[WC] cubic TiPbO3 in Pm-3m, starting from the Pm-3m structure (remark: doubtful: it includes the strain energy of another functional's geometry): energy relative to the P4mm structure = 16.04 meV/atom